Computed values

[V(H<sub>2</sub>PO<sub>4</sub>)(OH)(H<sub>2</sub>O)<sub>4</sub>]⁺(aq), octahedral, triplet, ligand bound by 1 phosphoryl O, protonated at phosphoryl O ×2; ligand, in any protonation state: phosphate by ωB97M-V/SMD//B3LYP-D4 with no outer waters → Wiberg bond order from V to the ligand's phosphoryl O 0.47, Wiberg bond order from V to hydroxide 0.89, lowest Wiberg bond order from V to water 0.27, highest Wiberg bond order from V to water 0.30